Computed values

* alpha-Al2O3 [R-3c], Hf migration by the interstitial mechanism, path: the lowest for long-range travel along one line, charge +2: r²SCAN (remark: a doubtful electronic state; not checked against measurements) migration energy Em at ΔV/V0 = -1.5% (hydrostatic) 2.817 eV, migration energy Em at ΔV/V0 = +1.5% (hydrostatic) 2.796 eV, diffusion barrier at -2% equibiaxial strain in the (001) plane 2.910 eV, diffusion barrier at +2% equibiaxial strain in the (001) plane 2.609 eV, activation energy for migration in the most favorable orientation, uniaxially stressed along [100] to -1% strain 2.772 eV, activation energy for migration in the most favorable orientation, uniaxially stressed along [100] to +1% strain 2.724 eV
* HfSiO4 [I41/amd], P on Si's site next to Y on Hf's site, charge +1, spin 1/2, about Cs symmetry, nucleus: O with 1 Si at 1.63 Å and 2 Hf at 2.13 to 2.26 Å, 2.7 Å from the atom with the most spin, mean of 2 alike: HSE p-orbital spin population in the atom's PAW sphere 0.037 electrons
* Co(CH2CHCH2)(CO)3(ads) → Co(CH2CHCH2)(CO)2(ads) + CO(ads) on CoSi2(111) (Si termination, Co precoverage 6.1 nm⁻²), slab area 1.49 × 10⁻¹⁴ cm² per cell: harmonic transition-state theory on r²SCAN+rVV10//rev-vdW-DF2 (remark: the same calculation in rev-vdW-DF2 missed its lab check on clean surfaces' barriers; a bond is so stretched that an adsorbate may be little more than its pieces; may include the slab's own magnetism; the barrier may be far too high, as the path may not begin at the reactant's lowest pose; may be too fast, as any rise to the separated fragments isn't counted) log10(kf/s⁻¹) at 200 °C 3.7, log10(kf/s⁻¹) at 300 °C 5.2, log10(kf/s⁻¹) at 400 °C 6.3
* hydroxylated wurtzite ZnO(10-10), with 3.0 terminal OH, 3.0 bridging OH and 3.0 H2O per nm², surface O atom (bonded to H and Zn, and to Ga of the adsorbate; accepting an H bond from O; 0.1 Å above the adsorbate-free surface's top heavy atom) beside the adsorbed product of the step O-H* + GaMe3 → O-GaMe2* + CH4, coverage 0.75 per nm²: r²SCAN+rVV10 (remark: the product may have lower forms) oxygen–hydrogen bond length 0.97 angstrom, oxygen–zinc bond length 1.97 angstrom, oxygen–gallium bond distance to the adsorbate 2.02 angstrom, r(H···A) as hydrogen-bond acceptor from O–H 1.90 angstrom
* a-La2Si2O7, reaction La-O + CH3OH → La-OCH3 + H-O of one molecule with one La-O bond, at one 2.16 Å bond picked for a low transition state and for a low product, with the attacked La bonded to 6 O, and the leaving O to 3 La at angles of 127° and 138° to the bond, at the transition state: r²SCAN+rVV10 (remark: a learned potential made the glass; other bonds change too; the attacked bond doesn't fully break) atoms-in-molecules (AIM) charge on the La undergoing attack 2.20 e, q_Bader(leaving O) -1.33 e, q_Bader(O of the molecule) -1.22 e, q_Bader(transferred H) 0.59 e
* rearranged form of amorphous HfO2 with F, then modified (O replaced by 2 F: 1.7 per nm²), recoil ejection of HfF from the surface, collective outward-normal kick to HfF, 1 Hf-O and 6 Hf-F surface bonds, Hf 1.76 Å below the highest atom, 1.19 nm² cell, 0 K: HSE06 on r²SCAN geometries (remark: not checked against measurements; a learned potential made the glass) frozen-geometry removal energy E_rem of neutral HfF 22.55 eV
* Al(C2H5)Cl adsorbed on Al/Ru-terminated RuAl(110): rev-vdW-DF2 net Bader charge of the adsorbate 0.48 e, ΔΦ upon adsorption (1 adsorbate per 1.01 nm²) -0.24 eV, upper end of the adsorbate's harmonic vibrational spectrum 2994 cm^-1
* reaction Ru(tmm)(CO)3* → Ru(CO)3* + tmm* on Ru(10-15) precovered with 2.4 tmm per nm², 1.69 nm² cell, tmm: trimethylenemethane: r²SCAN+rVV10//rev-vdW-DF2 (remark: the same calculation in rev-vdW-DF2 missed its lab check on clean surfaces' barriers; the barrier may be far too high, as the path may not begin at the reactant's lowest pose; the clean surface's value is doubtful) ETS(covered) − ETS(clean), both relative to the gas phase 1.90 eV
* cubic rhodium metal [Fm-3m, #225], (111) cleavage with Ti replacing Rh atoms at the fracture plane, Ti coverage 4.0 atoms nm⁻² or 1 per 4 primitive 1×1 cells, no net cell charge, cleavage through a 2.19 Å interlayer gap: PBEsol on rescaled r²SCAN geometries (remark: not checked against measurements; may be of another magnetic state) change in the work of rigid separation from the pure host value, per titanium atom 0.34 eV, ideal cleavage strength (rigid separation, estimated at the opening where the r2SCAN stress peaks) 37.6 GPa, relative change in cohesive strength vs. the pure crystal (estimated at the r2SCAN peak-stress separation) -0.6 %
* interstitial Zn near the interface of a-SiO2 on a-InGaZnO4 (interface model 2), 0.7 Å from interface 1 in a-SiO2, bonded to 4 O for q = +2 and to 4 O for q = 0: HSE (remark: one site in one model; a metastable level; includes a wider rearrangement of the stack; not converged with the cell's size; this method missed its lab check) thermodynamic charge-state transition energy (+1/0) measured from the valence band top of amorphous InGaZnO4 1.97 eV, thermodynamic transition level (+1/0), energy below the conduction band minimum of amorphous InGaZnO4 0.65 eV, thermodynamic charge-state transition energy (+1/0) measured from the valence band top of amorphous SiO2 3.41 eV, thermodynamic transition level (+1/0), energy below the conduction band minimum of amorphous SiO2 4.07 eV
* surface-bound atomic boron on molybdenum (100), lowest-energy site at a coverage of 1.3 B/nm²: RPBE on rescaled rev-vdW-DF2 geometries (remark: the same calculation in rev-vdW-DF2 missed its lab check on pure metals) Ead of B with μ_B = E(BH3) − (3/2) E(H2) (gas-phase molecules, negative if exothermic) -2.09 eV
* Ru2Al3 [I4/mmm], Sn on Al's site, the lowest of the inequivalent sites, rich limits set by the pure elements or spontaneous vacancies, ignoring other compounds: RPBE on r²SCAN geometries (remark: not checked against measurements) heat of solution of bulk tin at the Ru-rich limit 0.07 eV, heat of solution of bulk tin at the Al-rich limit 1.19 eV
* amorphous In-Ga-Zn-O (In:Ga:Zn = 2:1:3), O atom (bonded to 1 In and 3 Zn; 3.02 Å from the defect) at interstitial H (charge -1; as a hydroxyl; nearest metals Zn at 2.2 Å, In at 2.4 Å, In at 2.6 Å, Zn at 2.7 Å and Zn at 2.8 Å): HSE06 on r²SCAN geometries (remark: such values missed their lab check; a learned potential made the glass; it may ionize in a larger cell; metals trap two of the electrons, and in HSE06 such forms are almost never as stable as charge +1) ¹⁷O C_Q 1.63 MHz
* the gas-phase oxidative addition W(CO)5 + HF → WHF(CO)5: ωB97M-V//ωB97X-D3(BJ) (remark: this method missed its lab check on activation energies) enthalpy barrier at 298 K with respect to the free reactants on the singlet potential energy surface 51.1 kJ/mol
* elementary step CHCCHCCH* + O* → CHCCHCC* + OH* on Ir(100): r²SCAN+rVV10//rev-vdW-DF2 (remark: not checked against measurements) reaction energy with each species adsorbed separately 0.15 eV
* polar o-HfO2 co-doped on the cation sublattice with Ba (6.25%) and Nb (12.5%), stress-free, one SQS (Hf26Nb4Ba2O64), homogeneous switching, polar layers become spacers and spacers become polar: DFT-LDA (remark: not checked against measurements) ferroelectric switching barrier 104.5 meV per formula unit, energy difference between the reversed and initial states at fixed dopant positions -0.2 meV per formula unit, half of the polarisation reversal 2P_s along the c-axis 52.9 μC/cm²
* indium gallium oxide (amorphous, 2 In per 1 Ga), O atom (bonded to 1 In and 2 Ga; 3.12 Å from the defect) at an O vacancy holding one H (charge -1; as H on metal; the missing O was bonded to 1 In and 2 Ga; nearest metals Ga at 1.7 Å, Ga at 1.9 Å, In at 1.9 Å, In at 3.2 Å and In at 3.3 Å): r²SCAN (remark: not checked against measurements; a learned potential made the glass; it may ionize in a larger cell; metals trap two of the electrons, and in HSE06 such forms are almost never as stable as charge +1; without the cell's charged background, about 0.2 eV higher per unit of positive charge; with the core hole its sign may differ) O 1s BE shift (initial state only) vs. mean O BE of the defect-free film -0.15 eV, defect-induced initial-state shift in the O 1s binding energy of the same atom 0.20 eV
* amorphous Ga-Zn oxide (Ga:Zn = 2:1), Ga atom (bonded to 4 O; 3.14 Å from the defect) at interstitial H (charge +1; as a hydroxyl; nearest metals Ga at 2.4 Å, Zn at 2.4 Å, Ga at 2.6 Å, Ga at 3.1 Å and Ga at 3.3 Å): HSE06 on r²SCAN geometries (remark: such values missed their lab check; a learned potential made the glass; the sign means little, as η is near 1) quadrupole interaction constant C_Q of the ⁷¹Ga nucleus -14.0 MHz
* monolayer MoS2, with one top S in 16 missing, reaction TiCl4 → TiCl3* + Cl* (dissociative adsorption), slab model with a 1.40 nm² lateral cell: RPBE//r²SCAN+rVV10 (remark: r2SCAN+rVV10 missed its lab check on barriers; a spin crossing wasn't calculated; the saddle may be that of another motion) energy barrier measured from the adsorbed state 1.57 eV, ETS relative to separated reactants 1.87 eV, overall energy barrier (largest rise from any state to a later one) 1.87 eV
* [SbF4(OH)]2− in water, distorted tetragonal pyramidal, singlet: B3LYP-D4/C-PCM with no outer waters bond distance d(O–H) for the H with the most positive atomic charge 0.971 angstrom, zero-point energy correction 47.0 kJ/mol, coordination number of antimony 5
* indium zinc oxide (amorphous, 1 In per 3 Zn), O atom (bonded to 2 In and 2 Zn; 2.83 Å from the defect) at an O vacancy (charge 0; the missing O was bonded to 2 In and 2 Zn; nearest metals In at 1.5 Å, In at 2.0 Å, Zn at 2.5 Å, Zn at 2.9 Å and Zn at 3.0 Å): LAK on r²SCAN geometries (remark: such values missed their lab check; a learned potential made the glass; includes a lasting rearrangement of the glass) ¹⁷O C_Q -3.19 MHz
* O dangling bond (backed by one Si) near the interface of SiO2 on 3C-SiC(001), a-SiO2 side of interface 1, d = 3.6 Å: HSE (remark: one site in one model; this method missed its lab check) Fermi contact coupling of 17O at the atom carrying the most spin, charge state 0 -34.0 MHz
* A-type lanthana, Ti incorporated on the La sublattice, μ_tot(q = +1) = 0 μB, μ_tot(q = 0) = 1 μB: HSE charge-state transition level (+/0) referenced to the VBM 4.08 eV, donor ionization energy (+/0) 1.16 eV
* interphase-boundary diffusion of N along the coincidence-matched Mo(110)/Ru(0001) interface, CSL-type match of 15:16 surface cells, in-plane rotation 24.7°, Ru strain 3% and 0.9%: RPBE (remark: the same calculation in r2SCAN missed its lab check; an idealized interface) energy of substitutional N relative to the lowest-energy N configuration there 0.72 eV, ΔE(N_i) relative to the most stable N state there 0.00 eV